First-principles data

LaS2Y in R-3m, rhombohedral, neutral missing lanthanum atom (v_La), 28-atom cell, chemical potentials of the pure elements / MS0 (remark: doubtful: it includes the strain energy of another functional's geometry) / defect formation energy: 1.38 eV
Al3InP3Sb(11-20) slab in R3m, rhombohedral, film thickness 8.1 Å / r2SCAN+D3(BJ) / theoretical E_g^dir: 1.587 eV
C5Hf6 in R-3m, rhombohedral, neutral missing carbon atom (v_C) (5-fold site), simulation box of 33 atoms / DFT-r2SCAN / average displacement of first-nearest-neighbor atoms away from the defect site: -0.103 angstrom / maximum atomic displacement in the host lattice: 0.291 angstrom
AuNiY(001) slab in P21/c, monoclinic, film thickness 10.3 Å / DFT-HSE06 (remark: doubtful: it includes the strain energy of another functional's geometry) / surface energy γ: 1.40 J/m²
AuCdCs2O in P-1, triclinic / DFT-r2SCAN / lattice parameter a: 4.890 angstrom / b-axis length: 7.473 angstrom / c: 8.960 angstrom
As2Mg, thin (001)-oriented layer, ~8 Å thick, outermost As replaced by Sb / DFT-PBEsol / VBM depth below vacuum: 4.43 eV
AsPSr2Zn(110) slab in Cmc21, orthorhombic, film thickness 12.2 Å / DFT-PBEsol / VBM depth below vacuum: 2.73 eV
As2Cs2Ge in Ibam, orthorhombic, substitutional tellurium impurity at the arsenic site (Te_As), substitution level 1/12 / DD-PBE0 (remark: doubtful) / theoretical width of the largest electronic gap close to E_F: 0.842 eV